crystal, space group, system, method, remark, result
amorphous Si3N4 surface with 4.3 NH2 nm⁻² and 4.3 NH nm⁻², -, "reaction C2H3O2* + H2O → AcOH + OH* at a full inhibitor layer of acetic acid (bound by AcOH + NH2* → C2H3O2* + NH3; 4.3 per nm²), 1.16 nm² supercell, gas pressure 10 Pa", transition-state theory on ωB97M-V//r²SCAN+rVV10, r2SCAN+rVV10 missed its lab check on layers' densities and losses; its edge-sharing tetrahedra may be unusually reactive; one patch of a glass that a learned potential made; the saddle covers only part of the step; the slab has a lower form; the top comes before the co-reactant splits, "activation energy of the reaction from the adsorbed state, from the local Arrhenius slope at 250 °C 0.93 eV; log10(k/s⁻¹) from the adsorbed state at 250 °C 2.3; log10 of the reverse rate constant in s⁻¹ at 250 °C 0.9; log10 of the fraction of impinging molecules that react at 250 °C -8.8"
free-standing (010) slab of polar orthorhombic (Pca21) Hf0.5Zr0.5O2 with 6 cation layers, -, "polar direction c, Hf/Zr/Hf/Zr plane sequence, each surface loses 1 O and gains as many NH per 27 Å² cell", one-shot HSE06 on r²SCAN+rVV10 orbitals and geometries, not checked against measurements; sensitive to the arrangement of H; the k-mesh can miss a band edge, higher of the two faces' vacuum levels minus the valence band edge energy 6.33 eV; ionization energy of the surface with the lower vacuum level 6.29 eV; electron affinity χ on the side with the higher vacuum level 2.30 eV; electron affinity relative to the lower of the film's two vacuum levels 2.26 eV; calculated energy band gap (counting any surface states) 4.03 eV
interstitial H near the interface of amorphous ZrO2 on amorphous Al2O3, -, "2.8 Å into the amorphous ZrO2 from interface 1, bonded to 1 O at charge +1, bonded to 2 Zr at charge -1", TASK, one site in one model; its depth differs with its charge; the same calculation in HSE06 missed its lab check, (+1/-1) charge transition level above the VBM of amorphous ZrO2 3.45 eV
"tetragonal Y:ZrO2 (space group P42/nmc) with 12.5% Y on the cation sublattice, 3.12% compensating vacancies on the O sublattice and sequential dopant filling of adjacent cation layers perpendicular to the polar phase's c axis", -, "Zr28Y4O62 supercell, cell shape and volume relaxed to zero stress", r²SCAN+rVV10, -, Bader charge of Y (average) 2.26 e; Bader charge of Zr (average) 2.69 e; Bader charge of O (average) -1.36 e
polar orthorhombic (Pca21) HfO2 with Ti on 6.25% of the cation sites, -, "biaxially strained (+2%) (001) film, one Hf30Ti2O64 special quasi-random supercell, monodomain state, direction 1 the long axis and direction 3 the polar axis, with P measured from fluorite", r²SCAN+rVV10, not checked against measurements, C44 88 GPa; C55 64 GPa; C66 108 GPa
LaRu4P12, "Im-3, No. 204", relaxed using the r2SCAN functional, LAK + Boltzmann transport with a constant mean free path, not checked against measurements, "three-axis-averaged transverse orbital Δρ/ρ(0) at Bℓ = 100 T nm (ℓ the mean free path) 0.75 %; three-axis-averaged transverse orbital Δρ/ρ(0) at Bℓ = 1000 T nm (ℓ the mean free path) 26 %; relative resistivity change from orbital motion in a longitudinal magnetic field, averaged over three axes at Bℓ = 100 T nm 0.45 %; relative resistivity change from orbital motion in a longitudinal magnetic field, averaged over three axes at Bℓ = 1000 T nm 15 %"
rs-GaN doped with 8.33 cation% Zn and 8.33 anion% O, -, "zero pressure, one Ga44Zn4N44O4 SQS", r²SCAN+rVV10, the same calculation in HSE06 missed its lab check, calculated energy band gap (counting any defect levels) 1.23 eV
an adlayer of (CH3)3CN on Si-terminated Mo5Si3(110), -, 1.68 nm² cell, optB88-vdW//rev-vdW-DF2, "not checked against measurements; the surface itself rearranges; at best metastable in rev-vdW-DF2; a forced packing, past saturation", "coverage-dependent average formation energy per adsorbate, θ = 5.4 nm⁻², relative to CH4, NH3 and H2 in the gas phase 3.29 eV"